At the r2SCAN+rVV10 level, CsCuUTe3 in Cmcm shows an average Bader volume of Cs of 38.4 Å³, an average Bader volume of Cu of 16.4 Å³, an average Bader volume of U of 22.3 Å³ and an average Bader volume of Te of 43.7 Å³.
According to GW (G0W0@r2SCAN), AgMg2InTe4 in #121 has a calculated minimum direct energy gap of 2.42 eV, a QP renormalization factor Z_VBM of 0.77, a spectral weight of the quasiparticle peak at the CBM of 0.79, a calculated SOC-corrected band gap of 2.20 eV and a calculated direct band gap with SOC of 2.20 eV.